| crystal | symmetry | case | functional | remark | result |
|---|---|---|---|---|---|
| cubic IrZrLiSi | F$\bar{4}$3m, no. 216 | - | SCAN+rVV10 | - | electron effective mass 0.44 mₑ |
| hexagonal Zr$_{2}$SiC | P6$_{3}$/mmc, no. 194 | +0.5% biaxial strain parallel to (0001) | r2SCAN meta-GGA | - | calculated electronic band gap 0.00 eV |
| Ca2MgHgBi4 | I-4m2 | - | MACE-MPA-0 (machine-learned potential) | - | formation energy -0.45 eV per atom |
| tetragonal CoAu$_{2}$MgC | P4/mmm, no. 123 | in the MgRh$_{2}$CoC lattice | LDA+SOC | - | net magnetization 0.13 μB per atom |
| WTa5Al2 | P-4m2 | - | EAM (force field) | - | frequency of the lowest Γ-point optical mode (negative values denote imaginary frequencies) 72.63 cm-1 |
| CoCN2 | P63/mmc | - | GGA-PBEsol | - | density of states N(E) averaged over approximately E$_{F}$ ± 0.2 eV 0.359 states/eV per atom |
| trigonal Sn$_{3}$Cu$_{3}$Pd$_{4}$Ni$_{2}$ | P3m1, no. 156 | at 6 GPa | GGA-PBEsol | - | mean atomic volume 14.0 Å³ per atom |
| hexagonal PbPd$_{2}$ | P6$_{3}$/mmc, no. 194 | (0001) plane strained biaxially by +2%, remaining dimensions unchanged | r2SCAN meta-GGA | - | mean NN distance 2.788 Å; shortest center-to-vertex distance in the Pd coordination polyhedron 2.744 Å; distance from Pd to its farthest first-shell neighbor 3.098 Å |
| CoPtNiSi3 | Pmm2 | -2.4% uniaxial strain along [100] | PBEsol+DMFT | - | long-time d-shell moment in the paramagnet (maximum over sites) 0.098 μB; largest instantaneous d-shell magnetic moment 1.315 μB; m*/m$_{band}$ 1.130 |
| tetragonal Al$_{5}$As$_{4}$Sb | I$\bar{4}$, no. 82 | - | GFN1-xTB (tight binding) | - | stiffness matrix element C44 36.06 GPa; ν (Hill average) 0.331; hardness (Vickers, empirical estimate) 3.924 GPa; speed of sound (longitudinal, polycrystalline) 4.985 km/s; transverse elastic wave velocity in the polycrystal 2.507 km/s; Debye temperature (elastic) 297.2 K |
| monoclinic AgLi$_{5}$S$_{4}$ | C2/m, no. 12 | - | r2SCAN meta-GGA | - | average nearest-neighbor distance at the 6-coordinate S site 2.444 Å |
| tetragonal TiCd$_{2}$O$_{4}$ | P4$_{3}$22, no. 95 | - | r2SCAN meta-GGA | - | formation energy -2.17 eV per atom |
| trigonal CuPdV$_{2}$S$_{4}$ | P312, no. 149 | - | PET-MAD-S 1.6 (machine-learned potential) | without LO-TO splitting | maximum zone-center phonon frequency (no LO-TO splitting) 501 cm-1 |
| PoCl2 | Fm-3m | - | DFT-LDA | - | formation energy -0.30 eV per atom |
| rhombohedral GaYCl$_{6}$ | R$\bar{3}$, no. 148 | - | optB88-vdW | doubtful: it includes the strain energy of another functional's geometry | formation energy -1.86 eV per atom |
| orthorhombic Ni$_{3}$Co$_{3}$PtMn | Amm2, no. 38 | - | rMS-RPBEl | - | net magnetization 1.39 μB per atom |
| C6Cl2N2S4 | P21/c | - | HSE06+D3(BJ) | - | calculated electronic band gap 1.29 eV |
| orthorhombic Sn$_{2}$Ge$_{6}$Se$_{6}$TeS | Imm2, no. 44 | - | GGA-PBEsol | - | mean atomic volume 23.2 Å³ per atom |
| tetragonal W$_{3}$VHf$_{2}$ | P4/mmm, no. 123 | - | HSE06 hybrid DFT | - | density of states N(E) averaged over approximately E$_{F}$ ± 0.2 eV 1.020 states/eV per atom |
| Ca3Sb2P | P-62m | - | SCAN | doubtful | density of states N(E) averaged over approximately E$_{F}$ ± 0.4 eV 0.108 states/eV per atom |
| tetragonal Ti$_{8}$Ge | I4/mmm, no. 139 | in the Ti$_{8}$Sn lattice | r2SCAN meta-GGA | - | density of states N(E) averaged over approximately E$_{F}$ ± 0.2 eV 1.198 states/eV per atom |
| AuCu2GaS4 | I-42m | +1% biaxial strain in the (001) plane | AM05 | - | density of states N(E) averaged over approximately E$_{F}$ ± 0.2 eV 0.637 states/eV per atom |
| monoclinic PdTcO$_{4}$ | P2$_{1}$/c, no. 14 | -1.5% biaxial strain parallel to (001) | PBEsol+DMFT | - | calculated electronic band gap 0.00 eV |
| hexagonal SnCu$_{3}$ | P6$_{3}$/mmc, no. 194 | +2.4% biaxial strain parallel to (11$\bar{2}$0) | r2SCAN meta-GGA | - | density of states N(E) averaged over approximately E$_{F}$ ± 0.2 eV 0.274 states/eV per atom; E$_{strain}$ 6.486 meV/atom; average in-plane stress (tensile positive) 3.306 GPa |